Task: estimate the r2SCAN+rVV10 result for a surface Hf atom (bonded to 6 O, and to N of the adsorbate; 1.9 Å below the adsorbate-free surface's top heavy atom) beside reacted Hf(NMe2)4 (split into C6H19HfN3 (with H from the slab, on Hf and O) and C2H7N (with H from the slab, with no bond to the surface)) on hydroxylated monoclinic HfO2(-111), with 2.3 terminal OH, 2.3 bridging OH and 2.3 H2O per nm² (coverage 0.76 per nm²) (remark: other products may be lower).
Answer: shortest bond length Hf-O 2.00 Å, longest bond length Hf-O 2.36 Å and bond length Hf-N (to the adsorbate) 2.38 Å